## dissociative electron capture by gaseous SiHClI2 to give SiHI2 + Cl⁻
CCSD(T)//ωB97X-D3(BJ) results
remark: not checked against measurements
thermochemical threshold at 0 K: 0.92 eV

## SiCl3⁻ + SH channel of dissociative attachment to SiCl3(SH) in the gas phase
B2GP-PLYP-D3(BJ)//ωB97X-D3(BJ) results
remark: not checked against measurements
thermochemical threshold at 0 K: 0.90 eV

## the gas-phase dissociative electron attachment e⁻ + InMe(OAc) → In(OAc) + CH3⁻
r2SCAN-D4//ωB97X-D3(BJ) results
remark: not checked against measurements
thermochemical threshold at 0 K: 0.86 eV

## dissociative electron attachment to gas-phase CF3CH2OCF2CHF2 forming CF3⁻ and CHF2CF2OCH2, parent molecule: 1,1,2,2-tetrafluoroethyl 2,2,2-trifluoroethyl ether
B2GP-PLYP-D3(BJ)//ωB97X-D3(BJ) results
remark: not checked against measurements
thermochemical threshold at 0 K: 2.32 eV

## gas-phase dissociative electron attachment e⁻ + c-C4F8O → C4F7O (SMILES F[C]1OC(F)(F)C(F)(F)C1(F)F) + F⁻, parent molecule: octafluorotetrahydrofuran
B2GP-PLYP-D3(BJ)//ωB97X-D3(BJ) results
remark: not checked against measurements
thermochemical threshold at 0 K: 1.72 eV

## dissociative electron capture by gaseous SiH2ClBr to give SiH2Br + Cl⁻
B2GP-PLYP-D3(BJ)//ωB97X-D3(BJ) results
remark: not checked against measurements
thermochemical threshold at 0 K: 1.09 eV

## gas-phase dissociative ionization e⁻ + ZnMe(OSiMe3) → ZnMe + OSiMe3⁺ (rearranged) + 2 e⁻
B2GP-PLYP-D3(BJ)//ωB97X-D3(BJ) results
remark: not checked against measurements
thermochemical threshold at 0 K: 10.59 eV

## gas-phase dissociative ionization e⁻ + ZrCl3(Me-amd) → ZrCl3⁺ + Me-amd + 2 e⁻, Me-amd: N,N'-dimethylacetamidinato
r2SCAN-D4//ωB97X-D3(BJ) results
remark: not checked against measurements
thermochemical threshold at 0 K: 12.31 eV

## formation of the Al(NH2)⁺/H⁻ ion pair in electron collisions with free AlH(NH2) molecules
r2SCAN-D4//ωB97X-D3(BJ) results
remark: not checked against measurements
thermochemical threshold at 0 K: 9.51 eV

## gas-phase dissociative ionization e⁻ + GaMe3(CO) → GaMe3 + CO⁺ + 2 e⁻
PBE0-D3(BJ)//ωB97X-D3(BJ) results
remark: not checked against measurements
thermochemical threshold at 0 K: 14.16 eV

## InFI + F⁺ + 2e⁻ channel in the electron ionization of gas-phase InF2I
B2GP-PLYP-D3(BJ)//ωB97X-D3(BJ) results
remark: not checked against measurements
thermochemical threshold at 0 K: 21.71 eV

## Mo(CF3)Cl4⁻ + Cl dissociation channel of electron attachment to an isolated Mo(CF3)Cl5 molecule
r2SCAN-D4//ωB97X-D3(BJ) results
remark: not checked against measurements
thermochemical threshold at 0 K: -2.17 eV

## the gas-phase dissociative ionization e⁻ + C2Cl4 → CCl2CCl + Cl⁺ + 2 e⁻, parent molecule: tetrachloroethylene
B2GP-PLYP-D3(BJ)//ωB97X-D3(BJ) results
remark: this method's mean absolute error is over its lab check's limit
thermochemical threshold at 0 K: 16.66 eV

## the gas-phase dissociative electron attachment e⁻ + nPrOH → CH3CH2CH2O⁻ + H, parent molecule: 1-propanol
CCSD(T)//ωB97X-D3(BJ) results
remark: not checked against measurements
thermochemical threshold at 0 K: 2.70 eV

## gas-phase dissociative electron attachment e⁻ + n-C3F7OCF=CF2 → CF2CFOCF2CF2⁻ + CF3, parent molecule: perfluoro(propyl vinyl ether)
r2SCAN-D4//ωB97X-D3(BJ) results
remark: not checked against measurements
thermochemical threshold at 0 K: 1.80 eV

## gas-phase ion-pair formation e⁻ + Zn(OSiMe3) → Zn⁺ + OSiMe3⁻ + e⁻
CCSD(T)//ωB97X-D3(BJ) results
remark: not checked against measurements
thermochemical threshold at 0 K: 8.55 eV